Computed values

Formula & Symmetry & Case & Theory & Remark & Result \\
\hline
Ga$_{4}$AlN$_{2}$As$_{3}$ & Imm2 & - & AK13 & doubtful & hole mass (harmonic mean over directions) 0.230 m_e \\
C$_{10}$H$_{14}$O$_{4}$Pt & P$\bar{1}$ & at 3 GPa & mBJ & - & hole mass (harmonic mean over directions) 1.820 m_e \\
CaS$_{2}$C$_{2}$O$_{6}$F$_{6}$ & R$\bar{3}$ & (0001) in-plane biaxial strain of -1.2% & r2SCAN+D3(BJ) & doubtful & hole mass (harmonic mean over directions) 5.212 m_e \\
CsAlSe$_{2}$ & C2/c & - & SCAN & - & hole mass (harmonic mean over directions) 1.480 m_e \\
K$_{2}$TiWN$_{4}$ & I$\bar{4}$ & - & DFT-r2SCAN & - & hole mass (harmonic mean over directions) 0.896 m_e; shear modulus (Hill average) 28.04 GPa; Young's modulus (Hill average) 73.05 GPa; elastic constant C11 123.4 GPa; elastic constant C12 26.18 GPa \\
GaVO$_{4}$ & Pnc2 & with the lattice vectors of GaNbO$_{4}$ & mBEEF & - & hole mass (harmonic mean over directions) 2.177 m_e \\
Ba$_{4}$Sb$_{2}$S & I4/mmm & - & rev-vdW-DF2 & - & hole mass (harmonic mean over directions) 0.477 m_e \\
KTlO & C2/m & - & GLLB-SC & - & hole mass (harmonic mean over directions) 1.887 m_e \\
C$_{3}$H$_{5}$N$_{9}$ & P$\bar{1}$ & (001) biaxial strain, ε$_{∥}$ = +3%, ε$_{⊥}$ = 0 & r2SCAN+D3(BJ) & doubtful & hole mass (harmonic mean over directions) 5.769 m_e \\
MgZnSn$_{2}$O$_{6}$ & R3 & with the lattice vectors of ZnCdSn$_{2}$O$_{6}$ & DFT-PBEsol & - & hole mass (harmonic mean over directions) 1.952 m_e \\
Sn$_{2}$ZnO$_{3}$ & P2$_{1}$/m & - & r2SCAN+rVV10 & - & hole mass (harmonic mean over directions) 0.747 m_e \\
monoclinic InTaO$_{4}$ & - & (010) in-plane biaxial strain of +1% & mBJ & - & hole mass (harmonic mean over directions) 2.417 m_e \\
Sc$_{2}$Ge$_{2}$S$_{7}$ & C2/m & - & DFT-PBEsol & - & hole mass (harmonic mean over directions) 0.454 m_e \\
Ag$_{2}$MnSeO$_{6}$ & R3 & - & DFT-r2SCAN & doubtful & hole mass (harmonic mean over directions) 2.257 m_e \\
Rb4KNaLi2Te4 & I-42m & - & WC & doubtful & hole mass (harmonic mean over directions) 1.076 m_e \\
ZnSnSSe & P6$_{3}$mc & (0001) in-plane biaxial strain of +1% & r2SCAN+rVV10 & - & hole mass (harmonic mean over directions) 0.586 m_e; energy relative to the unstrained cell 1.492 meV/atom; mean in-plane stress, positive in tension 0.960 GPa \\